KInO2 (R-3m) by r2SCAN+rVV10 => shear modulus 57 GPa, Young's modulus E 144 GPa
zinc-blende GaP (F-43m) by HSE => computed lowest direct bandgap 2.78 eV; vs measured: smallest direct gap 2.8 eV (zincblende, Γ15v to Γ1c)
Ir3Se8(10-11) slab (R-3) by r2SCAN+rVV10 => E_surf 1.00 J/m²
TbCrTeO6 (P-31c) by r2SCAN+rVV10 => ρ_calc 6.55 g/cm3, formation energy ΔEcp relative to the most competing phases -5 meV atom⁻¹
YNb2O5N (P1) by HSE => computed lowest direct bandgap 3.75 eV, computed band-gap energy (incl. SOC) 3.74 eV, ρ_calc 5.58 g/cm3, formation energy ΔEcp relative to the most competing phases 57 meV atom⁻¹
Ba2LaSbO6(01-12) slab (R-3) by HSE06, as a correction to r2SCAN => electron affinity χ calculated with HSE06 -0.51 eV, HSE06-calculated ionization energy (IE) 5.43 eV
GeSb2Se4 (R-3m) by r2SCAN+D4 => atomic volume 25.8 Å³/atom
Sm2GaTe (Cmcm) by r²SCAN => bulk modulus B 64 GPa
Sc9Al3N2 (P-3m1), (10-10) surface by r²SCAN => E_surf 1.53 J/m²
Sn4Se4Br (I4/m), (110) surface by RPBE => workfunction 5.05 eV
Pt5Cu2Si (Pbam) by r²SCAN => ρ_calc 16.80 g/cm3, formation energy ΔEcp relative to the most competing phases 34 meV atom⁻¹, cohesive energy 5.47 eV atom⁻¹, Fermi-level density of states 0.56 per eV per atom
BiIn4Te3 (I4/mmm), (100) surface by RPBE => E_surf 0.13 J/m²
hexagonal Mg3BN3 by QSGW => computed energy band gap 4.35 eV
HfNbSn (I4/mmm) by r²SCAN => surface energy for the energetically favored orientation and termination 1.20 J/m², work function ϕ of the energetically favoured termination of the easiest-to-form crystal face 3.76 eV
ordered CuIn0.5Ga0.5TeSe(1 1 0) slab (C2) by r2SCAN+rVV10 => E_surf 0.53 J/m²
BaZr(BO3)2(0001) slab (R-3c) by r²SCAN (remark: about 2.8 eV more on a face of like energy) => EA (semi-local DFT) -0.46 eV, semilocal ionisation potential IP = E_vac − EV 4.40 eV
Hf15NbO32 (P1) by r²SCAN (remark: the magnetic order is undecided) => maximum on-site magnetic moment 0.47 μ_B, spontaneous magnetization 0.02 T, magnetic energy difference ΔE = E_other − EFM (lowest-energy other order) 0.0 meV per magnetic atom
Y2SbSe (Pmmn) by r2SCAN+rVV10 => bulk modulus B 74 GPa
LaGaTe2 (Cmcm) by r2SCANh => ρ_calc 5.79 g/cm3, formation energy ΔEcp relative to the most competing phases 42 meV atom⁻¹
ordered Ba0.5Ca0.5Ga2O4 (Imm2) by derived from HSE06, and from the study of self-trapping (r2SCAN, with the carrier's self-interaction removed), with any spin-orbit correction => computed conduction band minimum relative to the small hole polaron level, with any spin-orbit correction to Eg 2.23 eV
Ca4S3 (R-3m) by vdW-DF3-opt2 => atomic volume 25.3 Å³/atom
Pr2CdSi2(2 0 1) slab (P4/mbm) by r²SCAN => E_surf 1.06 J/m²
PdAl3(1 0 -1) slab (P21/m) by r²SCAN => E_surf 0.93 J/m²
Sc17HfB36(01-12) slab (R-3m) by r²SCAN => workfunction 3.78 eV
ordered In2Te1.9375Se0.0625S (Cm) by HSEsol => atomic volume 32.2 Å³/atom
NiZnGa (P42/mmc), interstitial H by r²SCAN => Eb of one added H atom -0.39 eV, relaxation volume Ω_rel of an interstitial hydrogen atom 2.3 Å^3, net spin moment change of the simulation cell after inserting one hydrogen atom 0.00 μ_B
CeScSi (I4/mmm), temperature: 1600 by PET-OMat, by classical dynamics => mean αL (300–1600 K) from uMLIP molecular dynamics 12.9 10⁻⁶/K
BiCu3Se4 (I-42m) by r²SCAN => energy cost of the most favourable interchange of two atoms of different species 0.74 eV
MgCu2-type DyAl2 by r²SCAN => formation energy -0.59 eV atom⁻¹
NiPdTe (Pnma), temperature: 800 by PET-MAD, by classical dynamics at 300 K => linear CTE at room temperature (MD, universal potential) 18.7 10⁻⁶/K
FeNiPt2(1 0 1) slab (P4/mmm) by r²SCAN => workfunction 4.79 eV
BaGa2GeS6 (P1) by the study of doping limits (r2SCAN, against HSE06's band edges) => p-type Fermi-level pinning energy above the valence-band maximum 1.47 eV, n-type doping limit (E_CBM − EF) 1.614 eV